Computed values

Crystal  Space group  Functional  Valence-band spin-splitting energy [meV]  k-linear spin-splitting coefficient of the valence band [eV Å]  Energy separation of the spin-split conduction bands [meV]  CB spin-splitting coefficient α [eV Å]
Li7NbN4  P42/nmc, no. 137  r2SCAN+SOC  0.00  0.00  0.00  0.00